Calculated properties

A surface Ru atom (bonded to 9 Ru, and to N of the adsorbate; 0.1 Å above the adsorbate-free surface's top heavy atom; one of 2 alike) beside intact adsorbed Hf(NMe2)4 on clean (0001) surface of ruthenium (coverage 0.99 × 10¹⁴ cm⁻²) was studied in r2SCAN on r2SCAN+rVV10 geometries, where its ground-state q_Bader(Ru) equals -0.02 e and its net Bader charge of the core-ionized ruthenium atom, core-hole charge included equals -0.27 e.